Computed values

Q: What does GGA-PBEsol give for H interstitial at the asymmetric Σ75 (3 -4 0)/(2 -11 10) grain boundary in bcc Mo (52.2°) (site ranked 2 of 210 from the most stable by a learned potential, 0.67 solute atoms per nm²) (remark: not checked against measurements)?
A: The segregation energy relative to the most stable bulk Mo site (negative = bound) is -0.96 eV.